1. orthorhombic NiSi in Pnma, no. 62, Li_Si center, Δμi ≤ 0 and vacancy E_f ≥ 0 as the only bounds on the rich limits, no limits from other compounds: optB86b-vdW on r²SCAN geometries (remark: not checked against measurements) Li impurity formation energy in the Ni-rich limit, referenced to bulk Li -0.55 eV, Li impurity formation energy in the Si-rich limit, referenced to bulk Li 0.43 eV
2. cubic ZrN in Fm-3m, no. 225, Mn_Zr center: DFT-r2SCAN (remark: not checked against measurements) Mn impurity formation energy, referenced to bulk Mn and bulk Zr 2.52 eV
3. cubic NiAl in Pm-3m, no. 221, S bound to the Al vacancy, S coordinated by 8 Ni and 6 Al, vacancy formation energy included, S referenced to S2 gas and removed Al to elemental Al: r²SCAN+rVV10 on rescaled r²SCAN geometries (remark: not checked against measurements) energy of solution ΔE_sol (ZPE not included) 1.94 eV, dissolution energy with r2SCAN zero-point correction 1.93 eV
4. NbC in Fm-3m, interstitial W: PBEsol on r²SCAN geometries (remark: not checked against measurements; the ideal crystal is unstable in this method) solution energy of W relative to bulk W 10.41 eV
5. amorphous SiBCN with 8% H (modelled as Si28B24N54C8H10), one triplet O2 molecule, at one cell's lowest site, centred 3 Å from the nearest atom of the undisturbed glass, closest contact O to H 2.60 Å: rev-vdW-DF2 on r²SCAN+rVV10 geometries (remark: not checked against measurements; the glass is a bond-switching model; the search can miss sites where the gas takes an electron or reacts) binding energy of the dissolved species in the host (free gas as zero, negative if bound) -0.34 eV
6. reduced-density amorphous SiO2, one He atom, energetically preferred site in one glass model, centered 3.08 Å from the nearest atom of the unperturbed network, closest approach He–O at 3.09 Å: r²SCAN+rVV10 (remark: not checked against measurements; the glass is a bond-switching model) binding energy of the dissolved species in the host (free gas as zero, negative if bound) -0.03 eV, zero-point correction to the dissolution energy 0.01 eV
7. Ru interstitial in a-Ni50Zr50, starting positions at the largest voids, after relaxation, mean over sites: RPBE on r²SCAN geometries (remark: not checked against measurements; a learned potential made the glass) solution energy referenced to bulk Ru -0.34 eV
8. tetragonal TiAlN2 in I41/amd, no. 141, O bound to the N vacancy, O next to 3 Al and 3 Ti, including the vacancy's formation, O taken from H2O with release of H2, removed N referred to the pure element: PBEsol on rescaled r²SCAN geometries (remark: not checked against measurements) energy of solution ΔE_sol (ZPE not included) 0.95 eV, dissolution energy with r2SCAN zero-point correction 0.73 eV
9. an extra Sc atom in hydrogenated amorphous silicon carbonitride (SiCN:H) with 39% H, charge 0, mean over cells' lowest sites: r²SCAN+rVV10 on r²SCAN geometries (remark: not checked against measurements; the glass is a bond-switching model) solution energy referenced to bulk Sc -0.33 eV, solution energy relative to an isolated Sc atom -4.52 eV
10. hydrogenated amorphous silicon nitride (a-SiN:H, 20 at.% H, Si44N62H26 supercell), one Ar atom, energetically preferred site in one glass model, centered 2.05 Å from the nearest atom of the unperturbed network, closest approach Ar–H at 2.28 Å: PBE0-D3(BJ) on r²SCAN+rVV10 geometries (remark: not checked against measurements; the glass is a bond-switching model) binding energy of the dissolved species in the host (free gas as zero, negative if bound) 0.40 eV
11. FSG (SiOF) with 7 at.% F (modeled as Si36F8O68), one NO molecule, energetically preferred site in one glass model, centered 3 Å from the nearest atom of the unperturbed network, closest approach N–O at 3.03 Å: PBE0-D3(BJ) on r²SCAN+rVV10 geometries (remark: not checked against measurements; the glass is a bond-switching model; the search can miss sites where the gas takes an electron or reacts) binding energy of the dissolved species in the host (free gas as zero, negative if bound) -0.27 eV
12. extra Mo atom in porous organosilicate glass (SiCOH) with two methyl groups to three Si, charge +1, Fermi level at the gap centre, ⟨lowest-energy site⟩ averaged over the simulation cells: DFT-r2SCAN (remark: not checked against measurements; the glass is a bond-switching model) solution energy referenced to bulk Mo 4.46 eV, solution energy relative to an isolated Mo atom -1.16 eV
13. Ag interstitial in a-Na2Si2O5, q = 0, ensemble mean over amorphous models, lowest-energy site in each: DFT-r2SCAN (remark: not checked against measurements; a learned potential made the glass) solution energy referenced to bulk Ag 2.46 eV, solution energy relative to an isolated Ag atom -0.42 eV
14. amorphous SiO2 with one OH group to six Si (modelled as Si36O75H6), one triplet O2 molecule, at one cell's lowest site, centred 2.9 Å from the nearest atom of the undisturbed glass, closest contact O to H 2.89 Å: r²SCAN+rVV10 (remark: not checked against measurements; the glass is a bond-switching model; the search can miss sites where the gas takes an electron or reacts) binding energy of the dissolved species in the host (free gas as zero, negative if bound) -0.31 eV, zero-point correction to the dissolution energy 0.02 eV
15. Li interstitial in a-SiBCN with 8% H, charge +1, Fermi level at the gap centre, ⟨lowest-energy site⟩ averaged over the simulation cells: r²SCAN+rVV10 on r²SCAN geometries (remark: not checked against measurements; the glass is a bond-switching model; the guest binds to a flaw of the glass in some cells; the glass settled further in some cells) solution energy referenced to bulk Li -1.48 eV, solution energy relative to an isolated Li atom -3.10 eV
16. amorphous SiOCN network in which 11% of the atoms are hydrogen (simulation cell Si40O40N18C10H14), one CH4 molecule, most favorable site in one cell, center to nearest glass atom 2.79 Å before insertion, shortest contact after insertion 2.25 Å for H–H: r²SCAN+rVV10 (remark: not checked against measurements; the glass is a bond-switching model) binding energy of the dissolved species in the host (free gas as zero, negative if bound) -0.38 eV, zero-point correction to the dissolution energy 0.04 eV